First-principles data

When CdMg₃O₆Zn₂ (Pm) is calculated with DFT-r2SCAN, the mean bond length at the Zn site for 4-fold coordination is 1.986 Å and the mean bond length at the Cd site for 4-fold coordination is 2.171 Å.
We ran BLYP on a substitutional Al impurity at the Mn site (Al_Mn) in Fe₂Mn (P3̄m1) (11.1% Al) (remark: not the ground state) and found that its density of electronic states g(E) within roughly 0.4 eV on either side of the Fermi level is 1.355 states/eV per atom, its degree of spin polarisation around E_F is -1.39 %, its total spin magnetic moment of the cell is 11.88 μ_B and its maximum spin magnetic moment on a single atom is 1.332 μ_B.
When zirconium(111) surface (Fm3̄m) (7.7 Å film) is calculated with DFT-PBEsol, the average nearest-neighbor distance is 3.066 Å, the slab thickness d between the centres of the outermost atoms is 4.931 Å and the shortest nearest-neighbor distance is 3.066 Å.
We ran DFT-PBEsol on a substitutional Ti impurity at the Al site (Ti_Al) (site 3 of 3) in AlGaN₂ (P3m1) (8.33% Ti) (remark: doubtful: the moment doesn't fit the electron count, so bands are partly filled on this k-mesh) and found that its total spin magnetic moment of the cell is 0.875 μ_B and its maximum spin magnetic moment on a single atom is 0.496 μ_B.
We ran DFT-PBE on Li₂NbO₆Ta (C2) and found that its ρ is 5.100 g/cm3, its average nearest-neighbor distance is 1.985 Å, its a is 5.096 Å, its lattice constant b is 9.711 Å, its length of lattice vector c is 5.140 Å and its conventional-cell β is 100.8 °.
We ran DFT (LDA) on the (001) surface of rock-salt ZrC (Fm-3m) (11.7 Å film) (remark: doubtful: it includes the strain energy of another functional's geometry) and found that its specific surface energy is 2.0 J m⁻². In experiments on ZrC (Fm-3m), the mean surface energy is 0.9 J/m².
We ran MS2 on delta-Al₃Pd₂ and found that its density of electronic states g(E) within roughly 0.4 eV on either side of the Fermi level is 0.246 states/eV per atom.
We ran PET-MAD-S 1.6 (machine-learned potential) on CGe₃Si₂ (Imm2) and found that its ΔE_f is 0.3 eV per atom.